Crystal & Symmetry & Method & Remark & Effective mass of electrons [m0] \\
\hline
Be$_{2}$Si$_{2}$PSb$_{3}$ & C2, no. 5 & HSE06 & - & 0.44 \\
RbPbIrH6 & F-43m & r2SCAN & - & 0.59 \\
BaScAgS$_{2}$Se & Cmcm, no. 63 & r2SCAN+D3(BJ)-ATM+SOC & - & 0.95 \\
BaAgAuTe$_{2}$ & Cmme, no. 67 & r2SCAN & - & 0.27 \\
K2RbSc3Se6 & Cm & AK13 & doubtful & 1.23 \\
RbInC$_{2}$O$_{6}$ & R-3, no. 148 & PBEsol & doubtful & 0.88 \\
ZnCdHg$_{2}$S$_{4}$ & I-4, no. 82 & GLLB-SC & - & 0.11 \\
MgHgZn$_{2}$Se$_{4}$ & I-42m, no. 121 & r2SCAN & - & 0.13 \\
CsHgBiF6 & P3 & r2SCAN & - & 2.02 \\
NaLi$_{3}$TiS$_{4}$ & P-43m, no. 215 & PBEsol & doubtful & 1.73 \\
MnHfBr$_{6}$ & R-3, no. 148 & PBEsol & doubtful & 1.04 \\
Be4Te3S & Pm & rVV10 & - & 0.46 \\
Mg2ZnCdSe4 & I-4 & vdW-DF-C09 & - & 0.14 \\
RaSrSeTe & R3m & PBEsol & - & 0.38 \\
Mg$_{2}$CdZnTe$_{4}$ & Amm2, no. 38 & PBEsol & - & 0.13 \\
TaRhPb & F-43m, no. 216 & MS-PBEl & - & 0.28 \\